When Zn at the coincidence interface of Cu(111) with Ti-terminated TiN(111) (most stable site, one solute atom per 0.66 nm², matched at 4:3 surface cells, rotated by 30°, TiN strained by -2.4% and -2.4%) is calculated with r²SCAN (remark: an idealized interface, with no sites tried inside the TiN), the r_min(Zn–Cu) measured from the solute is 2.41 Å, the r_min(Zn–Ti) measured from the solute is 2.79 Å, the Hirshfeld-projected local moment on the Zn impurity atom is 0.00 μB and the Voronoi cell volume of the Zn solute is 12.5 Å^3.

When Zn at the Σ17 (410)[001] symmetric tilt grain boundary in fcc Cu (most stable site, one solute atom per 0.79 nm²) is calculated with r²SCAN, the r_min(Zn–Cu) measured from the solute is 2.59 Å, the Bader charge of solute Zn is 0.34 e and the Voronoi cell volume of the Zn solute is 14.7 Å^3.